vdW-DF2 predicts that CdI2-type MgI2 in P-3m1 (remark: doubtful) has a CBM effective mass of 0.53 mₑ. HSE06 gives a two-dimensional (2D) nanosheet of YOBr (using the SbOBr cell parameters) an E_vac − E_VBM of 8.08 eV.